Calculated properties

DFT-LDA predicts that InB7N8 (Cmm2) (at 2 GPa) has a calculated smallest direct gap of 2.564 eV.

DFT (PBEsol) predicts that TaNbO₅ (Pmn2₁) (+0.75% equibiaxial strain in (010)) has a longest distance from Nb to its first shell of neighbours of 2.240 Å and a strain normal to the (010) plane of -0.383 %.

SevenNet-l3i5 (machine-learned potential) gives HfSnO₄ (P2₁/m) (P21/m configuration, 60% heteroatomic pairs) a volume of 12 Å³/atom.

DFT (PBEsol) predicts that CoPtPdZn (Pmm2) (-2% equibiaxial strain in (100)) has a density of states at the Fermi level of 0.972 states/eV per atom, a mean Fermi velocity of 2.442 10⁵ m/s, a spin polarisation near the Fermi level of -72.41 % and a largest spin moment on one atom of 1.919 μB.